thermal ALD of RuSi on Ru/Si-terminated CsCl-type RuSi(110) from Ru(acac)3, then Si3H8, doses: 10 Pa for 2 s then 100 Pa for 10 s, with 5 s purges, acac: acetylacetonate / a mean-field microkinetic model on RPBE//rev-vdW-DF2 (worse than guessing on published processes) (remark: this model missed its lab check; the model has no sink for the precursor's carbon, so any that stays limits growth; saturation is unsure, as dense layers rebuild the surface; no growth of RuSi; that may be false, as this functional puts deposition too far uphill) / net Ru GPC at 100 °C 0.00 atoms/nm² / net Si GPC at 100 °C 0.00 atoms/nm² / net Ru GPC at 200 °C 0.00 atoms/nm² / net Si GPC at 200 °C 0.00 atoms/nm² / net Ru GPC at 300 °C 0.00 atoms/nm² / net Si GPC at 300 °C 0.00 atoms/nm²
a-Ga₂O₃, Ga atom (bonded to 4 O; to 5 O without the defect; 3.68 Å from the defect) at interstitial H (charge -1; as a hydroxyl; nearest metals Ga at 2.0 Å, Ga at 2.5 Å, Ga at 2.5 Å, Ga at 3.1 Å and Ga at 3.7 Å) / r²SCAN (remark: such values missed their lab check; a learned potential made the glass; metals trap two of the electrons, and in HSE06 such forms are almost never as stable as charge +1) / NQCC C_Q for Ga-71 19.1 MHz / quadrupolar asymmetry parameter ηQ 0.34
gaseous Cu(allyl)2, name: bis(allyl)copper / ωB97M-V//ωB97X-D3(BJ) (remark: spin-contaminated) / energy change on structural relaxation of the cation after vertical ionization -0.62 eV
Si(100)-(2×1) surface with one NH₂ and one H per dimer (all NH₂ on the same side of the dimer row), etch step (*Si)2(*SiH)Si(NH2) + HF(g) + H2O(g) → (*Si)2SiF(NH2) + *SiH2 + H2O(g) (HF breaking the Si-Si dimer bond, with H2O as the proton's relay), 1.18 nm² cell / r2SCAN+rVV10 / μ⊥(TS) − μ⊥(initial surface) per cell, positive toward the vacuum 0.44 e Å / Hirshfeld charge at the saddle point on the F atom taking part in the reaction -0.16 e / Hirshfeld charge at the saddle point on the O atom taking part in the reaction -0.12 e / change in outward dipole moment per cell after the reaction step and removal of any gaseous product, relative to the surface before the step 0.04 e Å
(101̄4) NiCl₂, top Ni atom (originally bonded to 5 Cl) carrying 1 PMe3, 1.44 nm² cell / r2SCAN+rVV10 / Bader charge of the Ni atom 0.99 e / total net charge on the ligands (Bader) 0.29 e / outward displacement Δz of the nickel atom 0.31 Å / shortest surface bond of the Ni atom 2.38 Å / number of bonds anchoring the nickel atom to the surface that remain 5
W on Ga's site with added H near the interface of amorphous SiO2 on amorphous InGaZnO4 (model 2), 2.5 Å into the amorphous InGaZnO4 from interface 1 / r²SCAN (remark: one site in one model; a metastable level in HSE06; the glass itself may hold the carrier; the passivant doesn't stay bonded at the defect; includes a wider rearrangement of the stack; an unsure charge correction; its depth differs with its charge; the same calculation in HSE06 missed its lab check) / +3/+2 CTL referenced to the VBM of amorphous InGaZnO₄ 1.49 eV
an isolated pair of neutral Ge and Mo atoms, lowest electronic state found, head-on collision, by centre-of-mass energy / scalar-relativistic Hartree-Fock (remark: not checked against measurements) / closest-approach distance at 1000 eV 0.617 Å / closest-approach distance at 3000 eV 0.4421 Å
the gas-phase reaction AuCl(CO) → AuCl + CO / a collision-limit estimate on ωB97M-V//PBE0-D3(BJ) (remark: not checked against measurements) / log10 of the upper limit to the high-pressure-limit rate constant (s⁻¹) at 200 °C -4.2 / log10 of the upper limit to the high-pressure-limit rate constant (s⁻¹) at 300 °C -0.3 / log10 of the upper limit to the high-pressure-limit rate constant (s⁻¹) at 400 °C 2.4